Simulation summary

We ran HSE06 on r2SCAN geometries on a Zn atom (bonded to 3 O and 1 H; to 4 O without the defect; 1.73 Å from the defect) at an O vacancy holding one H (charge +1; as H on metal; the missing O was bonded to 1 In, 1 Ga and 1 Zn; nearest metals Ga at 1.6 Å, Zn at 2.1 Å, In at 2.5 Å, Zn at 3.0 Å and In at 3.6 Å) in a-InGaZnO₄ (low density, 5.24 g/cc) (remark: such values missed their lab check; a learned potential made the glass) and found that its QCC C_Q for Zn-67 is 32.8 MHz.